DFT results

compound	symmetry	case	method	remark	highest-frequency Γ mode without LO–TO splitting [cm⁻¹]	measured
hexagonal close-packed Lu	-	-	r2SCAN meta-GGA	without LO-TO splitting	127	-
BeO	P4<sub>2</sub>/mnm, tetragonal	(001) plane strained biaxially by +1%, remaining dimensions unchanged	PET-OMAD-S+D3(BJ) (machine-learned potential)	without LO-TO splitting	966	unstrained BeO (bromellite, P63mc): highest zone-centre phonon = 1097 cm⁻¹ (Raman)
IrAgNi<sub>2</sub>Al<sub>4</sub>	R-3m, rhombohedral	-	PET-OMat-S (machine-learned potential)	without LO-TO splitting	314	-
MgZn2SSe2	Cmc21	-	PET-OMat-S (machine-learned potential)	without LO-TO splitting	326	-
AsCl<sub>3</sub>	R-3, rhombohedral	under 8 GPa	DFT-LDA	doubtful: this method may have relaxed the cell to another structure than the given one; without LO-TO splitting	334	-
Cu2CdSiS4	I-42m	-	PET-OMAD-S (machine-learned potential)	without LO-TO splitting	504	-
KRuF<sub>6</sub>	R-3, rhombohedral	-	DFT (PBEsol)	without LO-TO splitting	632	-
Ta2NbRe4	C2/m	-	DFT (PBEsol)	without LO-TO splitting	256	-
KAg<sub>2</sub>AsO<sub>4</sub>	I222, orthorhombic	-	r2SCAN meta-GGA	without LO-TO splitting	776	-
C<sub>22</sub>H<sub>14</sub>N<sub>2</sub>	P2<sub>1</sub>/c, monoclinic	under 2 GPa	r²SCAN+D3(BJ)	without LO-TO splitting	3560	-
Si<sub>5</sub>Ge<sub>4</sub>Sn	Imm2, orthorhombic	-	PET-OMat-S (machine-learned potential)	without LO-TO splitting	461	-
AgInSn	F-43m, cubic	-	DFT-LDA	without LO-TO splitting	141	-